Formula & Space group & Functional & Result \\
\hline
BiCuZrS4 & Imma, No. 74 & DFT-r2SCAN & rms displacement of Zr along the a axis at 298 K 0.086 Å; √⟨u_b²⟩ of Zr at 298 K 0.101 Å; rms vibrational amplitude of zirconium in the c direction at 298 K 0.089 Å; rms displacement of S along the a axis at 298 K 0.090 Å; √⟨u_b²⟩ of S at 298 K 0.095 Å; rms vibrational amplitude of sulfur in the c direction at 298 K 0.090 Å \\
tetragonal PtS & - & DFT-r2SCAN & rms vibrational amplitude of platinum in the c direction at 298 K 0.063 Å; root mean square atomic displacement (Pt, ⊥ c, 298 K) 0.080 Å; rms vibrational amplitude of sulfur in the c direction at 298 K 0.064 Å; root mean square atomic displacement (S, ⊥ c, 298 K) 0.078 Å \\
CaNiGe2O6 & C2/c, No. 15 & r2SCAN+U & rms displacement of Ge along the a axis at 298 K 0.062 Å; √⟨u_b²⟩ of Ge at 298 K 0.069 Å; rms vibrational amplitude of germanium in the c direction at 298 K 0.067 Å; rms displacement of O along the a axis at 298 K 0.082 Å; √⟨u_b²⟩ of O at 298 K 0.088 Å; rms vibrational amplitude of oxygen in the c direction at 298 K 0.083 Å \\
Ba2SrFe2O6 & I4/mmm, No. 139 & r2SCAN+U & rms vibrational amplitude of oxygen in the c direction at 298 K 0.090 Å; root mean square atomic displacement (O, ⊥ c, 298 K) 0.083 Å \\